formula & space group & case & functional & result \\
\hline
Ac2SeCl2 & R-3m, no. 166 & - & r2SCAN+rVV10 & states at Fermi level with spin-orbit coupling 0.38 per eV per atom \\
Ag4Sb3Se8 & R-3m, no. 166 & - & r2SCAN+rVV10 & interband ε2 (3 eV) 15; interband ε2 (5 eV) 8.2 \\
C12H10CrO6 & P21, no. 4 & - & r2SCAN+rVV10 & hole mass (along a) 11 m_e \\
Hf2RhIn & P4/mmm, no. 123 & - & r2SCAN & bulk modulus 130 GPa \\
LaYCu2 & Amm2, no. 38 & - & r2SCAN & plasma frequency 3.24 eV; rms Fermi velocity 3.54 ×10⁵ m/s; resistivity times mean free path 17.8 ×10⁻¹⁶ Ω m²; lowest plasma frequency 2.82 eV; highest plasma frequency 3.56 eV; resistivity times mean free path along best axis 15.7 ×10⁻¹⁶ Ω m² \\
Mg4Rh2AlSi & P-6m2, no. 187 & - & r2SCAN & colour CIELAB (L*) 78; colour CIELAB (a*) -1; colour CIELAB (b*) -4; colour CIELAB (C*) 4 \\
NiMn2SnO6 & P1 & - & r2SCAN+U & electrons per atom (filled shells, Ni 3d) 8.2; band centre from the valence band top (filled shells, Ni 3d) -3.53 eV; electrons per atom (filled shells, Mn 3d) 4.9; band centre from the valence band top (filled shells, Mn 3d) -4.13 eV; electrons per atom (filled shells, Sn 5s) 0.6; band centre from the valence band top (filled shells, Sn 5s) -7.71 eV \\
CaAgRuF6 & P42nm, no. 102 & - & r2SCAN & field gradient Vzz (Ru) -18.3 ×10²¹ V/m²; field gradient's asymmetry (Ru) 0.06; quadrupole coupling size (Ru) 203 MHz; highest NQR line (Ru) 60.9 MHz \\
Ta2RhSe6 & C2/m, no. 12 & - & r2SCAN+rVV10 & interband ε2 (0.5 eV) 11; interband ε2 (0.75 eV) 9.5; interband ε2 (1 eV) 6.9; interband ε2 (1.25 eV) 4.8; interband ε2 (1.5 eV) 5.9; interband ε2 (2 eV) 8.9 \\
Ru4AlGe3 & P4/mmm & - & r2SCAN & reflectance (450 nm) 50 %; reflectance (550 nm) 44 %; reflectance (633 nm) 41 %; reflectance (650 nm) 41 % \\
ZrV & P4/nmm & - & r2SCAN & largest spin moment within a sphere 1.88 μB \\
CaLaPt4Sn2 & P-6m2 & 119Sn Mössbauer spectrum & r2SCAN & isomer shift against CaSnO3 or SnO2 (Sn) 1.57 mm/s; quadrupole splitting (Sn) -1.17 mm/s; field gradient Vzz (Sn) 14.1 ×10²¹ V/m²; field gradient's asymmetry (Sn) 0.00 \\